crystal	symmetry	system	method	remark	result
(101) surface of α-cristobalite SiO2 with a single-silanol density of 4.9 nm⁻²	-	surface O atom (bonded to Si, and to Si of the adsorbate; 0.1 Å above the adsorbate-free surface's top heavy atom) beside the adsorbed product of the step O-Si(SiCl3)Cl2* + H → O-Si(SiCl3)Cl* + HCl (earlier: Si2Cl6 binds at O-H and loses Cl as HCl; SiCl3 = trichlorosilyl), adsorbed at a surface density of 0.61 × 10¹⁴ per cm²	r2SCAN on r2SCAN+rVV10 geometries	the product may have lower forms	ground-state Bader charge of O -1.62 e; atoms-in-molecules (AIM) charge on O with the core vacancy present and its charge counted -0.93 e
β-Ga2O3	C2/m	C on O's site next to interstitial H, charge +3, on the O site with 3 Ga at 1.84 to 1.94 Å, atom: O with 1 C at 1.46 Å and 2 Ga at 1.93 to 2.14 Å, 1.5 Å from the defect	r²SCAN	-	ground-state Bader charge of O -1.20 e; change in O Bader charge relative to the perfect crystal 0.10 e
clean (10-10)-oriented GaN surface	-	O atom (bonded to H and C, and to Ga of the surface; donating an H bond to N) of intact adsorbed EtOH, adsorbed at a surface density of 1.01 × 10¹⁴ per cm²	r2SCAN on r2SCAN+rVV10 geometries	at best metastable, as a reacted form is lower	ground-state Bader charge of O -1.22 e; atoms-in-molecules (AIM) charge on O with the core vacancy present and its charge counted -0.73 e; adsorbate's uptake of Bader electrons in response to core ionisation (overstates the charge transfer) 0.29
gaseous dicarbonyl(cyclopentadienyl)cobalt (CoCp(CO)2)	-	O atom (bonded to C; one of 2 alike), isolated molecule	r2SCAN on r2SCAN+rVV10 geometries	-	ground-state Bader charge of O -1.15 e; atoms-in-molecules (AIM) charge on O with the core vacancy present and its charge counted -0.68 e
bare amorphous InGaZnO4	-	surface O atom (bonded to Ga, and to Ta of the adsorbate; 0.4 Å above the adsorbate-free surface's top heavy atom) beside intact adsorbed Ta(NMe2)5, coverage 0.86 per nm²	r2SCAN on r2SCAN+rVV10 geometries	one small patch, and a learned potential made the glass; partly dissociated, with a bond stretched by over 18%; at best metastable, as a reacted form is lower; a bond of the surface opens	ground-state Bader charge of O -1.22 e; atoms-in-molecules (AIM) charge on O with the core vacancy present and its charge counted -0.74 e
monoclinic HfO2(-111) hydroxylated to 2.3 bridged and 2.3 terminal OH groups/nm²	-	surface O atom (bonded to 2 Hf, and to Si of the adsorbate; 0.6 Å below the adsorbate-free surface's top heavy atom) beside the adsorbed product of the step O-H* + SiMe3(NMe2) → O-SiMe3* + HNMe2, adsorbed at a surface density of 0.76 × 10¹⁴ per cm²	r2SCAN on r2SCAN+rVV10 geometries	the product may have lower forms	ground-state Bader charge of O -1.49 e; atoms-in-molecules (AIM) charge on O with the core vacancy present and its charge counted -0.88 e
alpha-Al2O3	-	Cu substitutional on Al (Cu_Al), charge -2, atom: O with 3 Al at 1.78 to 1.86 Å, 2.5 Å from the defect	r²SCAN	-	ground-state Bader charge of O -1.66 e; change in O Bader charge relative to the perfect crystal 0.02 e
hydroxylated monoclinic ZrO2(-111) surface (4.5 bridging OH/nm²)	-	surface O atom (bonded to 2 H and Zr; donating an H bond to N; 0.7 Å above the adsorbate-free surface's top heavy atom) beside reacted benzotriazole (split into C6H4N3 (on Zr) and H (on O)), adsorbed at a surface density of 0.75 × 10¹⁴ per cm²	r2SCAN on r2SCAN+rVV10 geometries	other products may be lower	ground-state Bader charge of O -1.34 e; atoms-in-molecules (AIM) charge on O with the core vacancy present and its charge counted -0.87 e